r2SCAN meta-GGA run on Sr6RhAu2 (space group P21/c) finished: number of 4d electrons per rhodium atom in filled states = 9.2, EF-referenced center of mass of the occupied Rh 4d partial DOS = -1.81 eV, number of 5d electrons per gold atom in filled states = 9.9, EF-referenced center of mass of the occupied Au 5d partial DOS = -4.60 eV
r2SCAN+rVV10 run on C16H12Br2N4O2 (space group P-1) finished: number of 2p electrons per carbon atom in filled states = 2.7, occupied C 2p band center relative to the valence band maximum = -5.62 eV, number of 1s electrons per hydrogen atom in filled states = 0.6, occupied H 1s band center relative to the valence band maximum = -6.78 eV, number of 2p electrons per oxygen atom in filled states = 4.7, occupied O 2p band center relative to the valence band maximum = -4.95 eV
r2SCAN meta-GGA run on breyite (CaSiO3) finished: number of 3p electrons per silicon atom in filled states = 0.9, occupied Si 3p band center relative to the valence band maximum = -4.02 eV, number of 2p electrons per oxygen atom in filled states = 5.2, occupied O 2p band center relative to the valence band maximum = -2.19 eV
r2SCAN meta-GGA run on La4In5S13 (space group Pbam) finished: number of 3p electrons per sulfur atom in filled states = 4.6, EF-referenced center of mass of the occupied S 3p partial DOS = -3.86 eV
r2SCAN meta-GGA run on Cs5Cd2Tl11 (space group Amm2) finished: number of 6p electrons per thallium atom in filled states = 1.9, EF-referenced center of mass of the occupied Tl 6p partial DOS = -2.36 eV
r2SCAN+rVV10 run on Ca2As2Te (space group I4/mmm) finished: number of 4s electrons per arsenic atom in filled states = 1.8, EF-referenced center of mass of the occupied As 4s partial DOS = -10.53 eV, number of 4p electrons per arsenic atom in filled states = 3.8, EF-referenced center of mass of the occupied As 4p partial DOS = -2.70 eV, number of 5s electrons per tellurium atom in filled states = 1.9, EF-referenced center of mass of the occupied Te 5s partial DOS = -11.06 eV
r2SCAN+U+rVV10 run on CrF5 (space group Pbcm) finished: number of 3d electrons per chromium atom in filled states = 3.6, occupied Cr 3d band center relative to the valence band maximum = -4.46 eV, number of 2p electrons per fluorine atom in filled states = 5.4, occupied F 2p band center relative to the valence band maximum = -3.12 eV
r2SCAN+rVV10 run on La4NSe2S (space group P2/m) finished: number of 4p electrons per selenium atom in filled states = 4.5, EF-referenced center of mass of the occupied Se 4p partial DOS = -3.97 eV, number of 3p electrons per sulfur atom in filled states = 4.4, EF-referenced center of mass of the occupied S 3p partial DOS = -4.70 eV
r2SCAN meta-GGA run on DyPdPb (space group P-62m) finished: number of 6p electrons per lead atom in filled states = 2.8, EF-referenced center of mass of the occupied Pb 6p partial DOS = -2.82 eV
r2SCAN+rVV10 run on C12H15F3N4O2Sn (space group P-1) finished: number of 2p electrons per fluorine atom in filled states = 5.6, occupied F 2p band center relative to the valence band maximum = -3.00 eV
r2SCAN+rVV10 run on BaCu2InSe4 (space group I-42m) finished: number of 5p electrons per indium atom in filled states = 1.6, number of 4p electrons per selenium atom in filled states = 4.9, EF-referenced center of mass of the occupied Se 4p partial DOS = -2.83 eV
r2SCAN meta-GGA run on Zr2RhAs (space group P21/m) finished: number of 4d electrons per zirconium atom in filled states = 3.0, EF-referenced center of mass of the occupied Zr 4d partial DOS = -2.31 eV, number of 4d electrons per rhodium atom in filled states = 8.2, EF-referenced center of mass of the occupied Rh 4d partial DOS = -3.05 eV, number of 4s electrons per arsenic atom in filled states = 1.5, EF-referenced center of mass of the occupied As 4s partial DOS = -11.95 eV
r2SCAN meta-GGA run on Zr2ZnAs (space group P21/m) finished: number of 4d electrons per zirconium atom in filled states = 3.4, EF-referenced center of mass of the occupied Zr 4d partial DOS = -1.94 eV, number of 3d electrons per zinc atom in filled states = 9.9, EF-referenced center of mass of the occupied Zn 3d partial DOS = -7.58 eV, number of 4s electrons per arsenic atom in filled states = 1.5, EF-referenced center of mass of the occupied As 4s partial DOS = -12.22 eV
r2SCAN+rVV10 run on CsAt2F (space group P4/mmm) finished: number of 5p electrons per cesium atom in filled states = 6.0, occupied Cs 5p band center relative to the valence band maximum = -8.07 eV, number of 6p electrons per astatine atom in filled states = 4.9, occupied At 6p band center relative to the valence band maximum = -1.92 eV, number of 2p electrons per fluorine atom in filled states = 5.7, occupied F 2p band center relative to the valence band maximum = -3.80 eV
r2SCAN meta-GGA run on ZnGa4Al5 (space group Pmmm) finished: number of 3d electrons per zinc atom in filled states = 9.9, EF-referenced center of mass of the occupied Zn 3d partial DOS = -7.98 eV, number of 4s electrons per gallium atom in filled states = 1.2, EF-referenced center of mass of the occupied Ga 4s partial DOS = -5.67 eV, number of 4p electrons per gallium atom in filled states = 2.0, EF-referenced center of mass of the occupied Ga 4p partial DOS = -4.58 eV
r2SCAN meta-GGA run on BaRhIrAs2 (space group I-4m2) finished: number of 5p electrons per barium atom in filled states = 6.0, EF-referenced center of mass of the occupied Ba 5p partial DOS = -14.30 eV, number of 4d electrons per rhodium atom in filled states = 8.2, EF-referenced center of mass of the occupied Rh 4d partial DOS = -3.33 eV, number of 5d electrons per iridium atom in filled states = 7.9, EF-referenced center of mass of the occupied Ir 5d partial DOS = -3.59 eV
r2SCAN meta-GGA run on CuSc6Se3S2 (space group C2/m) finished: number of 3p electrons per sulfur atom in filled states = 4.8, EF-referenced center of mass of the occupied S 3p partial DOS = -5.37 eV
r2SCAN+U+rVV10 run on Sn2VF6 (space group C2/m) finished: number of 2p electrons per fluorine atom in filled states = 5.6, occupied F 2p band center relative to the valence band maximum = -6.30 eV
r2SCAN meta-GGA run on LaZnSbO (space group R-3m) finished: number of 5d electrons per lanthanum atom in filled states = 1.4, occupied La 5d band center relative to the valence band maximum = -4.44 eV, number of 4f electrons per lanthanum atom in filled states = 0.2, occupied La 4f band center relative to the valence band maximum = -3.44 eV, number of 3d electrons per zinc atom in filled states = 10, occupied Zn 3d band center relative to the valence band maximum = -7.81 eV
r2SCAN meta-GGA run on La2CuGa3 (space group Fmmm) finished: number of 5d electrons per lanthanum atom in filled states = 2.0, EF-referenced center of mass of the occupied La 5d partial DOS = -1.85 eV, number of 4f electrons per lanthanum atom in filled states = 0.1, EF-referenced center of mass of the occupied La 4f partial DOS = -1.30 eV, number of 3d electrons per copper atom in filled states = 9.7, EF-referenced center of mass of the occupied Cu 3d partial DOS = -3.00 eV
r2SCAN meta-GGA run on NdTeF (space group P4/nmm) finished: number of 5d electrons per neodymium atom in filled states = 1.6, occupied Nd 5d band center relative to the valence band maximum = -3.52 eV, number of 5s electrons per tellurium atom in filled states = 1.7, occupied Te 5s band center relative to the valence band maximum = -10.54 eV, number of 5p electrons per tellurium atom in filled states = 4.5, occupied Te 5p band center relative to the valence band maximum = -2.07 eV
r2SCAN meta-GGA run on LaMgZn (space group P-6m2) finished: number of 5d electrons per lanthanum atom in filled states = 3.0, EF-referenced center of mass of the occupied La 5d partial DOS = -1.48 eV, number of 4f electrons per lanthanum atom in filled states = 0.1, EF-referenced center of mass of the occupied La 4f partial DOS = -0.82 eV, number of 3d electrons per zinc atom in filled states = 10, EF-referenced center of mass of the occupied Zn 3d partial DOS = -7.11 eV
r2SCAN meta-GGA run on Na2ThF6 (space group P321) finished: number of 6d electrons per thorium atom in filled states = 1.1, occupied Th 6d band center relative to the valence band maximum = -2.32 eV, number of 5f electrons per thorium atom in filled states = 0.5, occupied Th 5f band center relative to the valence band maximum = -1.48 eV, number of 2p electrons per fluorine atom in filled states = 5.6, occupied F 2p band center relative to the valence band maximum = -1.20 eV
r2SCAN meta-GGA run on AcCuSeS (space group P21/c) finished: number of 3d electrons per copper atom in filled states = 9.8, occupied Cu 3d band center relative to the valence band maximum = -1.88 eV, number of 6d electrons per actinium atom in filled states = 1.9, number of 5f electrons per actinium atom in filled states = 0.5, occupied Ac 5f band center relative to the valence band maximum = -2.56 eV, number of 4p electrons per selenium atom in filled states = 4.7
r2SCAN meta-GGA run on Hf4ZnIn2 (space group Cmmm) finished: number of 5p electrons per indium atom in filled states = 2.1, EF-referenced center of mass of the occupied In 5p partial DOS = -3.09 eV
r2SCAN+rVV10 run on Ba6BiSb2As (space group P21/c) finished: number of 5s electrons per antimony atom in filled states = 1.8, occupied Sb 5s band center relative to the valence band maximum = -7.54 eV, number of 5p electrons per antimony atom in filled states = 4.9, occupied Sb 5p band center relative to the valence band maximum = -0.71 eV, number of 4s electrons per arsenic atom in filled states = 1.8, occupied As 4s band center relative to the valence band maximum = -8.75 eV
r2SCAN meta-GGA run on Ba4AuZn3 (space group Pmm2) finished: number of 5p electrons per barium atom in filled states = 6.0, EF-referenced center of mass of the occupied Ba 5p partial DOS = -14.33 eV, number of 5d electrons per gold atom in filled states = 9.8, EF-referenced center of mass of the occupied Au 5d partial DOS = -4.57 eV, number of 3d electrons per zinc atom in filled states = 10, EF-referenced center of mass of the occupied Zn 3d partial DOS = -7.24 eV
r2SCAN meta-GGA run on Y4RuAl (space group C2/c) finished: number of 4d electrons per yttrium atom in filled states = 2.0, EF-referenced center of mass of the occupied Y 4d partial DOS = -1.52 eV, number of 4d electrons per ruthenium atom in filled states = 7.5, EF-referenced center of mass of the occupied Ru 4d partial DOS = -2.12 eV, number of 3p electrons per aluminum atom in filled states = 2.6, EF-referenced center of mass of the occupied Al 3p partial DOS = -1.45 eV
r2SCAN+rVV10 run on BiSb (space group Pmma) finished: number of 5p electrons per antimony atom in filled states = 3.2, EF-referenced center of mass of the occupied Sb 5p partial DOS = -2.98 eV
r2SCAN+rVV10 run on RbAuH2F8 (space group C2/m) finished: number of 4p electrons per rubidium atom in filled states = 6.0, occupied Rb 4p band center relative to the valence band maximum = -6.70 eV, number of 5d electrons per gold atom in filled states = 7.9, occupied Au 5d band center relative to the valence band maximum = -5.05 eV, number of 1s electrons per hydrogen atom in filled states = 0.3, occupied H 1s band center relative to the valence band maximum = -5.48 eV
r2SCAN meta-GGA run on Mn2Pd7Au2 (space group Imm2) finished: number of 3d electrons per manganese atom in filled states = 5.4, EF-referenced center of mass of the occupied Mn 3d partial DOS = -2.90 eV, number of 4d electrons per palladium atom in filled states = 9.4, EF-referenced center of mass of the occupied Pd 4d partial DOS = -2.37 eV, number of 5d electrons per gold atom in filled states = 9.7, EF-referenced center of mass of the occupied Au 5d partial DOS = -4.14 eV
r2SCAN meta-GGA run on In3Ga4Sn (space group Pmmn) finished: number of 5s electrons per indium atom in filled states = 1.2, EF-referenced center of mass of the occupied In 5s partial DOS = -4.79 eV, number of 5p electrons per indium atom in filled states = 1.7, EF-referenced center of mass of the occupied In 5p partial DOS = -3.76 eV, number of 4s electrons per gallium atom in filled states = 1.2, EF-referenced center of mass of the occupied Ga 4s partial DOS = -5.78 eV